Computed values

With r²SCAN+rVV10, we obtain for ZnBe3ReN5 [P21] a net magnetic moment of 0.00 μB per atom. Calculations on Rb3FeO5 [I4/mcm] with r²SCAN yield a net magnetic moment of 0.33 μB per atom. Calculations on rhombohedral LiTl2FeCl6 [R-3m] with r²SCAN+U+rVV10 yield a net magnetic moment of 0.00 μB per atom. With r²SCAN+U, we obtain for VWO4 [P-1] a net magnetic moment of 0.00 μB per atom.